Computed values

Crystal & Symmetry & System & Method & Nearest-neighbor Sr-N distance (charge state +4) [Å] & Displacement of Sr from the lattice site in charge state +4 [Å] & Nearest-neighbor Sr-N distance (charge state +2) [Å] & Displacement of Sr from the lattice site in charge state +2 [Å] & Nearest-neighbor Sr-N distance (charge state 0) [Å] & Displacement of Sr from the lattice site in charge state 0 [Å] \\
\hline
C1 N4 Si2 & Aea2 & strontium substitutional on silicon (Sr$_\text{Si}$) & DD-RSH-CAM & 2.54 & 3.15 & 2.44 & 2.53 & 2.39 & 1.43 \\